Simulation summary

When the vacancy-O pair (v_{Al}–O_{i}) in Al3Ir (P6_3/mmc) (empty 2b site of the Al sublattice) is calculated with RPBE + defect scattering theory (remark: not checked against measurements; the lattice has imaginary phonons in one or more functionals; may not be converged with the cell's size; less reliable, as a host atom has left its site; may depend on the cell's size), the Tr(Δρ0)/(3c) (c → 0) is 33.2 μΩ cm per at.%.

When gadolinium-doped tetragonal Hf0.75Zr0.25O2 (space group P42/nmc) with Gd on 12.5% of its cation sites and compensating vacancies on 3.12% of its O sites (zero stress, one Hf21Zr7Gd4O62 special quasirandom structure (SQS)) is calculated with r2SCAN+rVV10 (remark: the cell is held, and may deform if free; nearer to cubic than to tetragonal), the average Born effective charge of Gd is 4.05 e, the average Born effective charge of Hf is 5.23 e, the average Born effective charge of Zr is 5.33 e and the average Born effective charge of O is -2.64 e.

We ran HSE06 on r2SCAN+rVV10 geometries on a free-standing (010) film of 6 cation layers cut from non-polar orthorhombic (Pbcn) HfO2 (indexed on a 4.9 × 5.7 × 5.2 Å cell, with 1 H2O taken up on each face per 25 Å² cell) (remark: this method missed its lab check; it may have no barrier to the lower form; sensitive to the arrangement of H; only metastable; the k-mesh can miss a band edge) and found that its E_vac − E_VBM(bulk) averaged over both surfaces is 7.99 eV.

We ran r2SCAN on r2SCAN+rVV10 geometries on a Ti atom (in Cl3Ti; bonded to 3 Cl, and to 2 O of the surface) of the adsorbed product of the step TiCl3* → TiCl2* + Cl* (earlier: TiCl4 dissociates at its bond to Cl) on bare m-ZrO2(-111) surface (surface coverage 0.75 nm⁻²) (remark: the product may have lower forms) and found that its ground-state Bader charge of Ti is 2.11 e.

We ran harmonic transition-state theory on r2SCAN+rVV10//rev-vdW-DF2 on SiBrN(CH3)2* → SiN(CH3)2* + Br* on Si-terminated HfSi(210) (b < c < a) (remark: the same calculation in rev-vdW-DF2 missed its lab check on barriers) and found that its log10(kf/s⁻¹) at 200 °C is 11.7, its log10(kf/s⁻¹) at 300 °C is 11.9, its log10(kf/s⁻¹) at 400 °C is 12.0 and its log10 of the reverse reaction rate per site in s⁻¹ at unit coverages and 300 °C is 9.3.

When the Zn-Ga pair (Zn_{Al}–Ga_{Al}) in wurtzite AlN (P6_3mc) (charge +1, spin 1, about Cs symmetry, nucleus: Al with 4 N at 1.87 to 1.90 Å, 3.75 Å from the atom with the most spin, mean of 2 alike) is calculated with HSE06 (remark: the isotropic part lacks core polarization), the isotropic hyperfine parameter a for ²⁷Al is -12.5 MHz and the ²⁷Al anisotropic hyperfine constant b (A∥ = a + 2b) is 0.63 MHz.

We ran HSE06 on interstitial Mn in zinc blende Si0.5Ge0.5 (F-43m) (an ordered alloy, charge +1, spin 2, about C3v symmetry, nucleus: Si with 4 Ge at 2.39 to 2.40 Å, 4.61 Å from the atom with the most spin, mean of 6 alike) (remark: the isotropic part lacks core polarization) and found that its isotropic hyperfine interaction with the ²⁹Si nucleus is -2.51 MHz and its ²⁹Si anisotropic hyperfine parameter b (with A∥ = a + 2b) is -0.29 MHz.

When interstitial H in amorphous In-Ga oxide (In:Ga = 1:5) (mean over sites) is calculated with HISS + transition-state theory with r2SCAN prefactors (remark: a learned potential made the glass; not checked against measurements; leaves out hops that are too fast for the theory, which lowers the mean), the log10 proton hopping rate [s⁻¹], lowest-Ea jump to a neighboring O, charge +1, 100 °C is 2.3.

When an O atom (bonded to 1 Ga and 2 Zn at 1.80 to 1.95 Å) in a-Ga-Zn-O (cation ratio Ga:Zn = 2:1) (quenched structure 8, no defects) is calculated with r²SCAN (remark: such values missed their lab check; a learned potential made the glass), the oxygen-17 quadrupolar coupling C_Q is 4.85 MHz and the quadrupolar asymmetry parameter ηQ is 0.63.

When a surface Ir atom (bonded to 9 Ir, and to O of the adsorbate; 1.2 Å below the adsorbate-free surface's top heavy atom; one of 3 alike) beside intact adsorbed Ti(OMe)4 on Ir(111), with a quarter layer of O in fcc hollows (2×2) (coverage 0.98 per nm²) is calculated with r2SCAN on r2SCAN+rVV10 geometries (remark: a bond of the surface opens), the ground-state Bader charge of Ir is 0.20 e, the Bader charge of Ir with the core hole (hole charge included) is 0.03 e and the full span of initial-state Ir 4f7/2 XPS shifts within the set of like atoms (highest − lowest) is 0.25 eV.

We ran r2SCAN+rVV10 with HSE06 band edges on interstitial O in stibnite Sb2S3 (remark: a lower state may be missing; a further charge may be stable) and found that its highest stable charge q is 4 e and its lowest thermodynamically stable charge state is -2 e.

We ran HSE06 on Rh on the Si site in beta-Si3N4 (P6_3/m) (charge state -2, total spin 3/2, point group approx. Cs) and found that its net unpaired spin on all nitrogen atoms combined is 0.74 electrons, its net unpaired spin on all rhodium atoms combined is 2.10 electrons and its net unpaired spin on all silicon atoms combined is 0.16 electrons.

When the elementary step Ta(CH3O)4N* → Ta(CH3O)4* + N* over the nitrogen-terminated (10-11) facet of ε-phase TaN is calculated with rev-vdW-DF2 (remark: this method puts whole depositions too far uphill), the ΔrE for separately adsorbed species is -0.13 eV.

We ran LAK on r2SCAN geometries on an In atom (bonded to 6 O; 2.97 Å from the defect) at an O vacancy holding two H (charge +2; as one H on metal and a hydroxyl; the missing O was bonded to 3 In; nearest metals In at 1.9 Å, In at 2.2 Å, In at 2.7 Å, In at 3.1 Å and In at 3.3 Å) in a-In-Zn-O (cation ratio In:Zn = 5:1) (remark: such values missed their lab check, which had only other elements; a learned potential made the glass) and found that its ¹¹⁵In NQCC (C_Q) is -364 MHz.

We ran ωB97X-D3(BJ) on the gas-phase reaction of Ru(CO)4 with HF giving the oxidative-addition product RuHF(CO)4 and found that its F···H separation in the product after cleavage of this bond is 2.54 Å, its product Mayer bond order for the broken fluorine–hydrogen bond is 0.00, its new Ru–F bond length in the product is 2.01 Å, its Mayer bond order between the newly bonded Ru and F atoms in the product is 0.67, its new Ru–H bond length in the product is 1.61 Å and its Mayer bond order between the newly bonded Ru and H atoms in the product is 0.83.

We ran HSE06 on r2SCAN geometries on a Ga atom (bonded to 4 O at 1.82 to 1.87 Å) in amorphous In-Ga-Zn-O (In:Ga:Zn = 1:4:1) (quenched structure 5, no defects) (remark: such values missed their lab check; a learned potential made the glass) and found that its ⁷¹Ga C_Q is 21.3 MHz.

When a Zn atom (bonded to 5 O; 3.86 Å from the defect) at interstitial H (charge -1; as H on metal; nearest metals Zn at 1.6 Å, In at 1.9 Å, Zn at 2.1 Å, Zn at 2.6 Å and Zn at 3.2 Å) in a-In-Zn-O (cation ratio In:Zn = 1:2) is calculated with HSE06 on r2SCAN geometries (remark: such values missed their lab check; a learned potential made the glass; usually not the lowest form at this charge), the ⁶⁷Zn quadrupole coupling constant (C_Q) is -30.4 MHz.

When near-interface V_Ga, fully strained (pseudomorphic) Al0.25Ga0.75N on GaN(0001) (3.6 Å deep in GaN from interface 1, the Ga-polar (0001) face of GaN in contact with Al0.25Ga0.75N, 4-fold N coordinated) is calculated with HISS (remark: one site in one model; the defect moves or rebonds away from this site; the same calculation in HSE06 missed its lab check), the +3/0 CTL relative to the GaN VBM is 1.07 eV.

When the vacancy-P pair (v_{O}–P_{Si}) in ZrSiO4 (I4_1/amd) (global-minimum configuration found for each charge state) is calculated with r²SCAN (remark: the supercell may bias an open shell's anisotropy; not checked against measurements), the slope of the defect formation energy versus biaxial strain in the (001) plane (tensile positive) for charge state 0 is 23 meV/%, the strain derivative of the defect formation energy for uniaxial stress along [100] (tensile strain positive), charge state 0, minimum over defect orientations is 4 meV/% and the rate of change of the formation energy with uniaxial-stress tensile strain along [100], q = 0, highest value over orientations is 18 meV/%.

When an O atom (bonded to 2 In and 1 Ga; 2.72 Å from the defect) at an O vacancy (charge 0; the missing O was bonded to 2 In, 1 Ga and 1 Zn; nearest metals Zn at 1.4 Å, In at 1.8 Å, In at 2.3 Å, Ga at 2.7 Å and Ga at 3.8 Å) in amorphous In-Ga-Zn-O (In:Ga:Zn = 2:3:1) is calculated with HSE06 on r2SCAN geometries (remark: such values missed their lab check; a learned potential made the glass), the oxygen-17 quadrupolar coupling C_Q is 4.15 MHz.

We ran r²SCAN on Co on the Zn site in wurtzite ZnO (P6_3mc) (overall spin moment 4 μB when the defect charge is +1, 3 μB when it is 0) (remark: such values missed their lab check) and found that its effective phonon energy at charge +1, +1/0 configuration coordinate is 53 meV, its structural relaxation energy of the q = 0 state from the atomic positions of the q = +1 state is 0.68 eV, its HR factor, q = 0, starting at the q = +1 geometry is 12 and its effective phonon energy at charge 0, +1/0 configuration coordinate is 51 meV.

We ran ωB97M-V//ωB97X-D3(BJ) on the product complex of Nb(N(CH3)2)5 + HCOOH → Nb(N(CH3)2)4(HCOO) + HN(CH3)2 (gas-phase protolysis) (multiplicity: singlet) (remark: not checked against measurements) and found that its enthalpy relative to the separated reactants at 298 K is -135.0 kJ/mol.

We ran HSE06 on O vacancy close to the Si(110)/SiO2 interface (distance to interface 1 = 2.4 Å, in a-SiO2, Si coordination number 2) (remark: one site in one model) and found that its net spin moment of the cell at charge +2 is 0.00 Bohr magnetons and its closest Si–Si distance across the vacancy at charge +2 is 5.05 Å.

We ran PBE0-D3(BJ)/SMD//B3LYP-D4 on the aqueous cleavage of the Si-N bond of SiF3-N(CH3)SiH3 (a cluster model of SiCN) by OH⁻ (3 further explicit waters, etchant at 1 mol/L, an alternative to the lowest path found, associative path) (remark: this method missed its lab check; ωB97M-V's Si-N barriers are far below those from measured etch rates) and found that its Gibbs free energy of activation ΔG‡ at 25 °C for the greatest climb from the reactants or any previously reached minimum is 46.6 kJ/mol.